First-principles data

1. monoclinic Ti₂ZrHfSi₈ in #8: LDA (remark: doubtful: it includes the strain energy of another functional's geometry) E_mix (ref. ZrTiSi₄ and HfTiSi₄, both Amm2) 0.021 meV atom⁻¹